Task: estimate the DFT-r2SCAN result for CaRh2O4 in Pmmn.
Answer: net spin moment 0.00 μB per atom

Task: estimate the r2SCAN+rVV10 result for NaLiZnCl4 in No. 33.
Answer: ε_s 4.5

Task: estimate the r2SCAN+rVV10 result for KMn4SbSe3 in No. 107.
Answer: average volume per atom 24.5 Å³/atom

Task: estimate the TASK result for ZnAu2Br4 in No. 46.
Answer: theoretical band gap 3.53 eV

Q: What does DFT-HSE06 give for CaMn2Sb2 in No. 164?
A: The theoretical min. direct gap is 1.96 eV.

Task: estimate the r2SCAN+rVV10 result for chromyl fluoride in No. 113.
Answer: theoretical band gap 2.95 eV

Task: estimate the DFT-r2SCAN result for Sr2Mg3In in No. 194.
Answer: net spin moment 0.00 μB per atom

Q: What does r2SCAN+rVV10 give for γ-InSe in R3m?
A: The net spin moment is 0.00 μB per atom.

Task: estimate the DFT-r2SCAN result for NiAs-type aluminum phosphide.
Answer: plasma energy ħω_p (r2SCAN) 3.10 eV, r2SCAN resistivity of a square wire of width 8 nm at room temperature 47.7 μΩ cm, phonon contribution to the resistivity at 77 K (Ziman formula, r2SCAN meta-GGA) 3.23 μΩ cm, temperature coefficient of the phonon-limited resistivity at room temperature in r2SCAN 0.40 % per K, τ_Drude (300 K, r2SCAN) 14.6 fs and ratio of the resistivity along the least conductive direction to that along the most conductive 1.80

Q: What does r2SCAN with independent particles and G0W0's gap give for KNaB10C2 in No. 107 (gap: G0W0, wavelength: 1550, thickness: 500)?
A: The spread of the absorption onset energy E_onset between polarisations is 0.02 eV, the optical absorption coefficient α at 1550 nm is 0.00 per μm, the photovoltaic efficiency limit for an absorber thickness of 500 nm is 0.2 % and the high-frequency dielectric constant ε_∞ in the independent-particle approximation is 5.51.

Task: estimate the DFT-r2SCAN result for mercuric hexafluorosilicate in No. 166.
Answer: formation energy -2.69 eV/atom

Task: estimate the DFT-PBEsol result for Ti4In2CN in No. 164.
Answer: formation energy -0.99 eV/atom